DFT results

formula	functional	remark	result
cubic InAs(110) on a tetragonal ZnSnAs2(110) substrate	r²SCAN+rVV10	-	W_sep 1.48 J/m²; minimum distance across the interface 2.43 Å; interface dipole potential step -0.13 eV
tetragonal CdSnP2(110) on a cubic AlAs(110) substrate	r²SCAN+rVV10	-	W_sep 1.82 J/m²; minimum distance across the interface 2.33 Å; interface dipole potential step 0.02 eV
cubic ZrN(100) on a trigonal SnSe2(0001) substrate	r²SCAN+rVV10	this method failed a lab check: work of separation	W_sep 1.62 J/m²
R-3m SrCN2(01-12) on Fd-3m ZnAl2S4(110)	r²SCAN+rVV10	-	W_sep 0.60 J/m²; minimum interfacial distance 1.90 Å; interface dipole barrier -1.56 eV
W(110) on MoB(110) (α-MoB structure)	r²SCAN+rVV10	-	W_sep 4.64 J/m²; work of adhesion (capped at twice the metal surface energy) 4.64 J/m²; Young's contact angle 79 degrees; interfacial distance 1.78 Å
cubic VN(100) on a cubic Rh2P(100) substrate	r²SCAN+rVV10	-	W_sep 2.94 J/m²; minimum interfacial distance 2.09 Å; work function of VN minus that of Rh2P -0.86 eV
Fm-3m CrN(100) on R-3m CuCrO2(1-102)	r²SCAN+rVV10	-	W_sep 2.54 J/m²; minimum interfacial distance 1.96 Å; interface dipole barrier -0.19 eV
trigonal InSiTe3(0001) on an orthorhombic Sr2PdO3(001) substrate	r²SCAN+rVV10	-	W_sep 0.42 J/m²; minimum interfacial distance 3.47 Å; interface dipole barrier 1.69 eV
orthorhombic YScO3(100) on a monoclinic GdTaO4(001) substrate	r²SCAN+rVV10	-	W_sep 1.72 J/m²; minimum interfacial distance 2.17 Å; interface dipole barrier -0.55 eV
Pna21 CdP2(010) on Ia-3 Sc2O3(100)	r²SCAN+rVV10	-	W_sep 1.21 J/m²; minimum interfacial distance 2.21 Å; interface dipole barrier 1.26 eV
hexagonal K3Sb(0001) on a tetragonal AgYTe2(001) substrate	r²SCAN+rVV10	-	W_sep 0.42 J/m²; minimum interfacial distance 3.01 Å; interface dipole barrier -1.85 eV
Fm-3m Au(100) on I4/mmm Ca4Bi2O(001)	r²SCAN+rVV10	this method failed a lab check: work of separation	W_sep 1.46 J/m²
monoclinic As2Te3(100) on an orthorhombic BaCu4S3(010) substrate	r²SCAN+rVV10	-	W_sep 0.57 J/m²; minimum interfacial distance 2.77 Å; interface dipole barrier 1.27 eV
P63/mmc MnSb(10-11) on P63/mmc Ru(10-10)	r²SCAN+rVV10	-	W_sep 3.34 J/m²; minimum interfacial distance 2.34 Å; work function of MnSb minus that of Ru -1.30 eV
cubic PbTiO3(110) on a cubic BeS(110) substrate	r²SCAN+rVV10	-	W_sep 1.19 J/m²; minimum interfacial distance 1.56 Å
cubic BeSe(100) on a tetragonal CdSnP2(100) substrate	r²SCAN+rVV10	-	W_sep 0.98 J/m²; minimum interfacial distance 2.11 Å; interface dipole barrier 1.25 eV
Tl(0001) in contact with Li2O(111) (antifluorite type)	r²SCAN+rVV10	this method failed a lab check: a work of adhesion's change between two substrates	W_sep 0.36 J/m²; work of adhesion (capped at twice the metal surface energy) 0.36 J/m²; Young's contact angle 104 degrees
cubic CoGa(110) on a rhombohedral BaSiF6(11-20) substrate	r²SCAN+rVV10	this method failed a lab check: work of separation	W_sep 0.35 J/m²
cubic LaSe(100) on a cubic YPtSb(100) substrate	r²SCAN+rVV10	this method failed a lab check: work of separation	W_sep 1.06 J/m²
cubic ZrC(100) on a tetragonal ZrSiSe(001) substrate	r²SCAN+rVV10	-	W_sep 0.63 J/m²; minimum interfacial distance 3.11 Å; work function of ZrC minus that of ZrSiSe -1.06 eV
orthorhombic V2B3(010) on an orthorhombic NiSi(111) substrate	r²SCAN+rVV10	-	W_sep 4.47 J/m²; minimum interfacial distance 2.09 Å; work function of V2B3 minus that of NiSi -0.22 eV
tetragonal PrOBr(001) on a cubic CrN(100) substrate	r²SCAN+rVV10	-	W_sep 0.47 J/m²; minimum interfacial distance 2.90 Å; interface dipole barrier -0.49 eV
rhombohedral NaYS2(0001) on a trigonal CaMg2Bi2(0001) substrate	r²SCAN+rVV10	-	W_sep 0.52 J/m²; minimum interfacial distance 2.71 Å; interface dipole barrier -1.79 eV
cubic CdS(111)A on an orthorhombic Ag2BaSnSe4(010) substrate	r²SCAN+rVV10	-	W_sep 0.65 J/m²; minimum interfacial distance 2.50 Å; interface dipole barrier -0.41 eV